DFT results

Q: What does LAK on r²SCAN geometries give for an O atom (bonded to 2 In and 2 Ga; 2.80 Å from the defect) at an O vacancy holding one H (charge +1; as H on metal; the missing O was bonded to 3 In and 1 Ga; nearest metals Ga at 1.9 Å, In at 2.2 Å, In at 2.4 Å, In at 2.6 Å and Zn at 3.3 Å) in amorphous InGaZnO4 of low density (5.53 g/cm³) (remark: such values missed their lab check; a learned potential made the glass; includes a lasting rearrangement of the glass)?
A: The quadrupole coupling C_Q of ¹⁷O is 3.22 MHz.

Task: estimate the transition-state theory on HSE06-D3(BJ)//r²SCAN+rVV10 result for the reaction O-H* + RuCpEt(CO)2 → O-Ru(C5H5)(CO)2* + C2H6 (RuCpEt(CO)2 = dicarbonyl(cyclopentadienyl)(ethyl)ruthenium) at a full inhibitor layer of (dimethylamino)trimethylsilane (bound by SiMe3(NMe2) + H* → SiC3H9* + C2H7N; 2.8 per nm²), less one molecule per cell, on amorphous SiO2 film surface with an areal OH density of 4.1/nm² (1.45 nm² cell, gas at 10 Pa) (remark: not checked against measurements; a spectator ligand has slipped on or left its metal; one patch of a glass that a learned potential made; the slab has a lower form; with estimated vibrations).
Answer: log10 of the net rate per site in s⁻¹, ignoring competing reactions (150 °C) -25.7, log10 of the net rate per site in s⁻¹, ignoring competing reactions (250 °C) -21.0 and log10 of the net rate per site in s⁻¹, ignoring competing reactions (350 °C) -17.8

Q: What does ωB97M-V//ωB97X-D3(BJ) give for gaseous Mn(CO)⁻ (quintet, anion of: carbonylmanganese) (remark: spin-contaminated)?
A: The electronic energy of the septet relative to the quintet is 0.31 eV.

Task: estimate the r²SCAN-D4//ωB97X-D3(BJ) result for gaseous CoCl2(SMe2)⁺ (quintet, cation of: dichloro(dimethyl sulfide)cobalt) (remark: the triplet is spin-contaminated, so the true gap may differ much; a ground state's spin is unsure).
Answer: electronic energy of the triplet relative to the quintet 0.24 eV